Calculations on phosphorus diffusion along the Σ5 (210)[001] symmetric tilt grain boundary in fcc rhodium with RPBE (remark: the same calculation in r2SCAN missed its lab check) yield a migration barrier of the P_Rh–V_Rh complex in the [001] direction of 0.94 eV, a migration barrier of the P_Rh–V_Rh complex in the [1-20] direction of 1.35 eV, a phosphorus interstitial or interstitialcy migration barrier in the [001] direction of 1.29 eV and a phosphorus interstitial or interstitialcy migration barrier in the [1-20] direction of 1.55 eV.